First-principles data

With HSE06, we obtain for an As vacancy close to the interface between Al₂O₃ and the cation-terminated (001) surface of In₀.₅Ga₀.₅As (7.9 Å into the In0.5Ga0.5As from interface 1, the upper cation-terminated (001) face of In0.5Ga0.5As against Al2O3, at a site bonded to 2 Ga + 2 In, Fermi level at the VBM of In0.5Ga0.5As, against grey As) (remark: one site in one model; the defect moves or rebonds away from this site; not converged with the cell's size; not checked against measurements) a formation energy (charge -3) of 5.76 eV.
Calculations on Sb on Si's site near the interface of SiO2 on Si(001) (model 3) (1.2 Å into the amorphous SiO2 from interface 2, at a site bonded to 4 O, Fermi level at the VBM of Si, against rhombohedral Sb and Si) with HISS (remark: one site in one model; includes a wider rearrangement of the stack; not checked against measurements) yield a formation energy (charge -1) of 6.72 eV.
With RPBE//rev-vdW-DF2, we obtain for OH adsorbed on Rh(111) precovered with 2.5 Me-amd per nm² (1.57 nm² cell, Me-amd: N,N'-dimethylacetamidinate) (remark: the same calculation in rev-vdW-DF2 missed its lab check on clean surfaces) a formation energy (against H2O(g) and H2(g)) of 0.51 eV.
Calculations on atomic hydrogen adsorbed on ruthenium (101̄5) with oxygen preadsorbed at 3.0 atoms/nm² (cell cross-section 1.35 nm^2) with RPBE//rev-vdW-DF2 (remark: the same calculation in rev-vdW-DF2 missed its lab check on clean surfaces) yield a formation energy (against H2(g)) of -0.45 eV and a change in adsorption energy from the clean surface (positive if weaker) of 0.08 eV.
With RPBE//rev-vdW-DF2, we obtain for CH2C(CH2)N adsorbed on Al/Cu-terminated η2-CuAl(001) (axes b < c < a) (remark: the same calculation in rev-vdW-DF2 missed its lab check) a formation energy (against CH4(g), NH3(g) and H2(g)) of 3.46 eV.
Calculations on adsorbed H on SiCl-precovered (9.6 nm⁻²) Ni-terminated δ-Ni₂Si(100) (cell axes ordered b < a < c) (cell cross-section 1.05 nm^2) with RPBE//rev-vdW-DF2 (remark: the same calculation in rev-vdW-DF2 missed its lab check on clean surfaces; an adsorbed state may be short-lived) yield a formation energy (against H2(g)) of 0.48 eV and a change in adsorption energy from the clean surface (positive if weaker) of 0.66 eV.
Calculations on the cyclic adsorbate C(CH₃)(SiI)CHCHCHCH on the Si termination of HfSi(210) (lattice constants a > c > b) with optB88-vdW//rev-vdW-DF2 (remark: the same calculation in rev-vdW-DF2 missed its lab check; some starts fell apart, so it may be short-lived) yield a formation energy (against CH4(g), SiH4(g), HI(g) and H2(g)) of 3.68 eV.
Calculations on RuF adsorbed on Ru/Si-terminated CsCl-type RuSi(110) precovered with 14.4 Ru per nm² (cell cross-section 0.97 nm^2) with r2SCAN+rVV10//rev-vdW-DF2 (remark: the same calculation in rev-vdW-DF2 missed its lab check on clean surfaces; the surface itself rearranges; the program warned about an electronic state) yield a formation energy (against Ru(s), HF(g) and H2(g)) of -1.26 eV and a change in adsorption energy from the clean surface (positive if weaker) of -2.03 eV.
With rev-vdW-DF2, we obtain for Zr(C₂H₅)Br₃/D0_23-ZrAl₃(110) (Al-terminated) (remark: this method missed its lab check) a formation energy (against Zr(s), HBr(g), CH4(g) and H2(g)) of -5.24 eV.
With r2SCAN, we obtain for interstitial O near the Al₂O₃/GaN(0001) interface (2.9 Å into the amorphous Al2O3 from interface 2, the N face, (000-1), of GaN against Al2O3, bonded to 2 Al + 1 O at charge 0, bonded to 4 Al at charge -2, Fermi level at the VBM of GaN, against O2 molecules) (remark: one site in one model; its depth differs with its charge; not checked against measurements) a formation energy (charge -1) of 1.30 eV and a formation energy (charge -2) of 1.55 eV.
With r2SCAN+rVV10//rev-vdW-DF2, we obtain for CHOH(ads) on N(CH₃)₂-precovered Mo(110) with a N(CH₃)₂ areal density of 2.7 × 10^14 cm⁻² (cell cross-section 1.12 nm^2) (remark: the same calculation in rev-vdW-DF2 missed its lab check on clean surfaces) a formation energy (against CH4(g), H2O(g) and H2(g)) of 1.00 eV.
With HISS, we obtain for Cl at an interstitial site in amorphous In-Ga oxide (In:Ga = 3:1 at. ratio) (at a site where it rests at charge -1 as a chloride ion, with Cl bonded to In at 2.63 Å, In at 2.63 Å, In at 2.75 Å, In at 2.85 Å, Fermi level at the conduction band minimum, against ½Cl2) (remark: a learned potential made the glass; not checked against measurements; one site in one model; includes a lasting rearrangement of the glass) a formation energy (charge -1) of -0.51 eV.
With r2SCAN+rVV10//rev-vdW-DF2, we obtain for adsorbed cyclo[CCHCHCHCH] on the Al-terminated NiAl(100) surface (remark: the same calculation in rev-vdW-DF2 missed its lab check) a formation energy (against CH4(g) and H2(g)) of 5.07 eV.
Calculations on CH adsorbed on N-precovered Ir(111) with 5.8 N atoms per nm² (cell cross-section 1.03 nm^2) with r2SCAN+rVV10//rev-vdW-DF2 (remark: the same calculation in rev-vdW-DF2 missed its lab check on clean surfaces) yield a formation energy (against CH4(g) and H2(g)) of 1.17 eV and a change in adsorption energy from the clean surface (positive if weaker) of 0.76 eV.
Calculations on Ga_Hf point defect close to the interface of amorphous HfO₂ on amorphous In₃GaZn₂O₈ (5.8 Å into the amorphous HfO2 from interface 1, at a site bonded to 6 O, Fermi level at the VBM of amorphous In3GaZn2O8, against α-Ga and hcp Hf) with r2SCAN (remark: one site in one model; not checked against measurements) yield a formation energy (charge +1) of 7.20 eV, a formation energy (charge 0) of 7.50 eV and a formation energy (charge -1) of 7.15 eV.
With r2SCAN, we obtain for the H interstitial at the SiO₂/Si₀.₇₅Ge₀.₂₅(001) interface (Si₀.₇₅Ge₀.₂₅ strained to Si) (0.6 Å into the amorphous SiO2 from interface 1, bonded to 1 Si at charge +1, bonded to 1 Si at charge -1, Fermi level at the VBM of Si0.75Ge0.25, against H2 molecules) (remark: one site in one model; includes a wider rearrangement of the stack; its rebonding leaves an atom further out short of a bond; not checked against measurements) a formation energy (charge 0) of 0.19 eV and a formation energy (charge -1) of 0.97 eV.
With optB88-vdW//rev-vdW-DF2, we obtain for CH₃NCHCCH₂ on the Al/Cu-terminated (101) facet of the θ phase of CuAl₂ (remark: the same calculation in rev-vdW-DF2 missed its lab check) a formation energy (against CH4(g), NH3(g) and H2(g)) of 3.75 eV.
Calculations on CHCHCH adsorbed on Al-terminated Ni2Al3(10-11) with r2SCAN+rVV10//rev-vdW-DF2 (remark: the same calculation in rev-vdW-DF2 missed its lab check) yield a formation energy (against CH4(g) and H2(g)) of 2.65 eV.
With HSE06, we obtain for F at an interstitial site in amorphous Ga-Zn oxide (Ga:Zn = 2:1 at. ratio) (site where it relaxes to a fluoride ion in charge state -1, d(F–Zn) = 2.01, 2.20 Å, d(F–Ga) = 2.07 Å, E_F = E_CBM, μ_F = ½E(F₂)) (remark: a learned potential made the glass; not checked against measurements; one site in one model; includes a lasting rearrangement of the glass) a formation energy (charge -1) of -3.52 eV.
Calculations on an O vacancy in amorphous Sn-Zn oxide (Sn:Zn = 1:1) (mean over sites, Fermi level at the conduction band minimum, against ½O2) with DD-PBE0 (remark: a learned potential made the glass; not checked against measurements; some of its traps are shallow in r2SCAN, and may ionise in a larger cell) yield a formation energy (charge 0) of 3.16 eV.
Calculations on CCHCHC(O)CCHCHC on Pt(111) with optB88-vdW//rev-vdW-DF2 (remark: the same calculation in rev-vdW-DF2 missed its lab check) yield a formation energy (against CH4(g), H2O(g) and H2(g)) of 9.84 eV.
Calculations on an interstitial H atom close to the interface of a-Al₂O₃ with bixbyite-type In₂O₃(001) (1.3 Å into the bixbyite In2O3 from interface 2, bonded to 1 O at charge +1, bonded to 1 In at charge -1, Fermi level at the VBM of bixbyite In2O3, against H2 molecules) with HSE06 (remark: one site in one model; not checked against measurements) yield a formation energy (charge +1) of -2.97 eV.
Calculations on H adatom on Ir-precovered (19.1 per nm²), Si-terminated IrSi(011) (axes b < a < c) (cell cross-section 1.57 nm^2) with RPBE//rev-vdW-DF2 (remark: the same calculation in rev-vdW-DF2 missed its lab check on clean surfaces) yield a formation energy (against H2(g)) of -0.60 eV and a change in adsorption energy from the clean surface (positive if weaker) of -0.37 eV.
Calculations on CH2CCHCO adsorbed on Al/Ru-terminated RuAl(110) with r2SCAN+rVV10//rev-vdW-DF2 (remark: the same calculation in rev-vdW-DF2 missed its lab check; the slab's lower magnetic state isn't used) yield a formation energy (against CH4(g), H2O(g) and H2(g)) of 4.62 eV.